First-principles data

With r²SCAN, we obtain for β-HfMo<sub>2</sub>O<sub>8</sub> (-3% uniaxial strain along [100]) (remark: without LO-TO splitting) a highest optical phonon frequency at Γ of 1033 cm⁻¹. Calculations on LaLuCu2O2S2 (space group P4mm) with GGA-PBEsol (remark: without LO-TO splitting) yield a highest optical phonon frequency at Γ of 513 cm⁻¹. With r²SCAN, we obtain for VRu<sub>2</sub>Si (space group No. 225) (at 7.5 GPa) (remark: not the ground state; without LO-TO splitting) a highest optical phonon frequency at Γ of 318 cm⁻¹. Calculations on CaGaN (space group No. 129) with r²SCAN (remark: without LO-TO splitting) yield a highest optical phonon frequency at Γ of 723 cm⁻¹. With LDA, we obtain for γ-MoC (space group P-6m2) (+3% biaxial strain in the (10-10) plane) (remark: without LO-TO splitting) a highest optical phonon frequency at Γ of 582 cm⁻¹. With GGA-PBEsol, we obtain for KNa<sub>2</sub>BN<sub>2</sub> (space group No. 139) (remark: without LO-TO splitting) a highest optical phonon frequency at Γ of 1660 cm⁻¹. With rVV10, we obtain for PtS<sub>2</sub>Cl<sub>2</sub> (space group No. 12) (+1.6% uniaxial strain along [010]) (remark: without LO-TO splitting) a highest optical phonon frequency at Γ of 416 cm⁻¹. Calculations on tetragonal Cs2ThBr5I (space group I4mm) with HSE (remark: without LO-TO splitting) yield a highest optical phonon frequency at Γ of 186 cm⁻¹.